Simulation summary

Task: estimate the HSE result for the Sc_Hf–Zr_Hf complex in Hf1 O2 (space group Pca21) (charge 0, spin 1/2, about C1 symmetry, nucleus: Sc with 7 O at 2.11 to 2.30 Å, part of the defect, 2.16 Å from the atom with the most spin) (remark: transition-metal guests' couplings missed their lab check; the electron may be partly the host's own).
Answer: isotropic component of the ⁴⁵Sc hyperfine interaction -14.6 MHz and anisotropic hyperfine constant b of ⁴⁵Sc (A∥ = a + 2b) -0.31 MHz